DFT results

Within HSE06@PBE, As2Sb2SeS2Te3 [P-1] is found to have a computed bandgap of 0.58 eV.
Within DFT-PBE, Al$_{2}$B$_{3}$GaN$_{3}$P$_{3}$ [P31m] is found to have an orientationally averaged effective hole mass (harmonic average) of 0.412 mₑ, an isotropic shear modulus μ (Hill approximation) of 116.3 GPa, a Young's modulus (Voigt–Reuss–Hill average) of 281.2 GPa, an ω$_{max}$(Γ) of the simulation cell of 839.4 cm⁻¹ and a formation energy referenced to the P3m1 phases of AlBNP and GaBNP of -0.340 meV/atom.
Neutral V$_{\mathrm{O}}$ in rhombohedral perovskite AlBiO$_{3}$ (40-atom cell) was studied in HSE06@PBE, where its computed widest DOS gap near the Fermi level E$_{F}$ equals 1.759 eV and its computed HOMO-LUMO gap equals 1.562 eV.
A freestanding sheet of Bi$_{2}$GeS$_{2}$Te$_{2}$ [R3m] (2 layers) was studied in rev-vdW-DF2, where its energy of cleavage equals 0.35 J m-2.
a (10-10)-oriented NW surface [P6$_{3}$mc] (5.1 Å film) was studied in DFT-PBE, where its computed bandgap equals 0.00 eV.
Within DFT-PBEsol, neutral V$_{\mathrm{Sr}}$ (site 3 of 3) in CdO$_{6}$Sr$_{5}$ [Pmmm] (24-atom cell) is found to have a mean outward relaxation of the nearest neighbours around the defect of 0.199 Å and a displacement d$_{max}$ of the most displaced host atom of 0.215 Å.
Within DFT-PBE, a (1 1 0)-oriented half-Heusler BiMgNi surface (4.4 Å film) is found to have a mean distance to the closest neighbouring atom of 2.538 Å, a slab thickness between the outermost nuclei of 2.420 Å and a separation of the closest pair of atoms of 2.488 Å.
A freestanding sheet of Ge$_{5}$S$_{4}$Se$_{4}$Sn$_{3}$ [Pm] (1 layer) was studied in DFT (LDA) (remark: doubtful), where its ionization potential equals 5.06 eV.
Within RPBE, a (1 1 1)-oriented Ag surface [Fm-3m] (12.0 Å film) is found to have a work function φ of 4.28 eV. Experimentally, the (111) surface of Ag (Fm-3m) has a work function of 4.56 eV (fcc, single crystal, (111) face).
Within DFT-PBEsol, S$_{3}$SeTeZn$_{5}$ [Imm2] is found to have an a-axis lattice constant of 3.943 Å, a unit-cell parameter b of 3.943 Å, a lattice constant c of 27.60 Å, a calculated density of 4.873 g cm⁻³, a mean distance to the closest neighbouring atom of 2.386 Å and a separation of the closest pair of atoms of 2.346 Å.
Within r²SCAN+D3(BJ), Cl$_{2}$Sr [Pnnm] (remark: doubtful: it includes the strain energy of another functional's geometry) is found to have an enthalpy of formation of -2.84 eV per atom. Experimentally, Cl2Sr (Fm-3m) has a formation enthalpy of -829 kJ/mol, or -2.86 eV/atom (298 K).
a (11-20)-oriented Al$_{2}$PSb surface [P3m1] (6.1 Å film) was studied in HSE06@PBE, where its computed bandgap equals 1.07 eV.
a (0 1 0)-oriented orthorhombic SiSr$_{2}$ surface [Pnma] (5.2 Å film) was studied in PET-OMAD-S (machine-learned potential), where its surface formation energy equals 0.42 J m-2.
The (100) surface of Y2Sc2InN5 [C2/m] (14.4 Å film) was studied in hybrid DFT (HSE06), where its computed bandgap equals 0.23 eV.
Within DFT (r2SCAN), InAlN2 [Pna21] is found to have a computed lowest direct bandgap of 2.083 eV. In the lab, Al0.5In0.5N (alloy, wurtzite, P63mc) shows an optical gap of 2.56 eV (film, sputtered on sapphire, degenerate n-type 10^20-10^21 cm-3, Burstein-Moss shifted).
a (0 0 1)-oriented NiSi surface [Pmmn] (9.4 Å film) was studied in DFT (r2SCAN) (remark: doubtful: it includes the strain energy of another functional's geometry), where its surface formation energy equals 2.05 J m-2.
Within PBEsol0, neutral V$_{\mathrm{O}}$ (next to 2 Fe and 2 Sc) in FeO$_{3}$Sc [R32] (40-atom cell) is found to have a computed HOMO-LUMO gap of 2.143 eV, a net magnetic moment of the simulation cell (spin only) of 0.000 μ_B and a largest on-site spin moment of 3.953 μ_B.
Cr$_{\mathrm{Mn}}$ in MnS$_{2}$ [Fd-3m] (25% Cr) was studied in DFT (LDA), where its near-Fermi-level density of states (DOS, window half-width ≈ 0.4 eV) equals 0.583 states/eV per atom, its net magnetic moment of the simulation cell (spin only) equals 9.861 μ_B and its largest on-site spin moment equals 2.551 μ_B.
A neutral Cd interstitial in CaCd3 [Pm-3m] (32-atom cell) was studied in DFT (r2SCAN), where its displacement d$_{max}$ of the most displaced host atom equals 0.774 Å.
Within DFT (r2SCAN), the (0 0 1) face of rutile (O$_{2}$Ti) (5.9 Å film) is found to have an electron affinity of 4.11 eV. Experimentally, O2Ti (rutile, P42/mnm) has an electron affinity of 3.9 eV (approximate).
Within DFT-PBE, a (10-11)-oriented hcp Rh surface (10.3 Å film) is found to have a computed bandgap of 0.00 eV. As measured, bulk Rh (Fm-3m) has a band gap of 0 eV (a metal, no gap).
Within HSE06@PBE, a (110) film of GaN (about 10 Å thick, with In for the outermost Ga) is found to have a computed bandgap of 1.16 eV.
Within hybrid DFT (HSE06), a freestanding sheet of 1T-CrTe$_{2}$ (2 layers) is found to have a computed bandgap of 0.00 eV.
Br$_{2}$I$_{4}$Pb$_{2}$Sn [P3m1] was studied in PBE+D3(BJ), where its a-axis lattice constant equals 4.484 Å and its lattice constant c equals 20.22 Å.
Within DFT-PBEsol, a freestanding sheet of BiSb$_{3}$SeTe$_{5}$ (remark: doubtful) is found to have an electron affinity of 4.35 eV.
Within DFT-PBEsol, the (100) surface of SiGeC2 [P-4m2] (11.0 Å film, hydrogen-capped) is found to have an ionization potential of 4.70 eV.
2H-AgInO$_{2}$ [P6$_{3}$/mmc] was studied in DFT-PBE, where its a-axis lattice constant equals 3.340 Å and its lattice constant c equals 12.72 Å.
a (1 0 0)-oriented Cs$_{2}$S$_{3}$ surface [Cmc2$_{1}$] (11.7 Å film) was studied in DFT-PBE, where its electron affinity equals 2.74 eV.
Within DFT-PBEsol, a (1 1 0)-oriented CNZr$_{2}$ surface [P4/mmm] (6.9 Å film) is found to have a near-Fermi-level density of states (DOS, window half-width ≈ 0.2 eV) of 0.270 states/eV per atom.
D019 AlZr$_{3}$ was studied in DFT-PBEsol, where its enthalpy of formation equals -0.30 eV per atom.
Ru substituting for Ir in Ir2Zn11 [I-43m] (1 in 4) was studied in PW91 (remark: doubtful), where its near-Fermi-level density of states (DOS, window half-width ≈ 0.4 eV) equals 0.382 states/eV per atom.
Within DFT-PBEsol, Cd$_{\mathrm{Al}}$ in AlC$_{2}$Nb$_{4}$Ti [P-6m2] (1 in 4) (remark: doubtful: the cells may differ in a second way, such as a distortion that only some of them made, so their differences needn't come from the stated change) is found to have a substitutional energy of 1.08 eV.